a Si dangling bond (backed by one Ge, one O and one Si) near the interface of SiO2 on Si0.5Ge0.5(001) strained to Si, 0.7 Å into the Si0.5Ge0.5 from interface 2, total charge 0, reaction: Si• + HF → Si-F + H | r2SCAN+rVV10 (remark: one path at one site in one model; the released atom ends up bonded, not free; an end point may not be fully relaxed; the path dips below its end; not checked against measurements) | energy of the final state relative to the neutral dangling bond alone and HF in the gas -0.91 eV